Ru(0001) (clean surface), reaction RuO4 → RuO3* + O* at a full inhibitor layer of methanethiol (bound by MeSH → CH3S* + ½ H2; 6.3 per nm²), less one molecule per cell,, 1.57 nm² of surface per supercell by optB88-vdW//r2SCAN+rVV10 (remark: not checked against measurements; its electronic state is in doubt; the inhibitors move aside, over an unknown barrier) => reaction energy (from the separated reactants to the adsorbed products) -4.29 eV
reaction MoCp(CO)(NO)* → MoCp(CO)* + NO* on Mo(111) by r2SCAN+rVV10//rev-vdW-DF2 (remark: this method puts whole depositions too far uphill) => reaction energy (each species adsorbed separately) -0.05 eV